First-principles data

[rev-vdW-DF2] scission of surface-bound WO₂(CH₃)Cl into surface-bound WO₂Cl and CH₃ on W(110) (remark: an earlier saddle may be higher; the saddle is mainly another motion than the bond's breaking): W-C distance in the transition state (breaking bond) = 2.44 Å, magnitude of the transition state's imaginary frequency (rigid slab) = 47 cm-1, net Bader charge on the adsorbate in the transition state = -1.61 e, zero-point correction to the forward barrier = -0.03 eV